When the (120) facet of NbFeGe [Amm2, #38] (terminated by Nb over Fe and, on the other side, terminated by Fe over Nb) is calculated with r2SCAN, the mean surface energy is 2.14 J/m² and the mean tensile surface stress averaged over directions is 0.0 N/m.
When the (010) facet of C<sub>10</sub>H<sub>18</sub>Cu<sub>2</sub>N<sub>4</sub>O<sub>10</sub> [P-1, #2] (terminated by half a layer of H over O, 2 H, half a layer of H and NO, from the bulk band edges) is calculated with r2SCAN+rVV10, the electron affinity is 3.1 eV.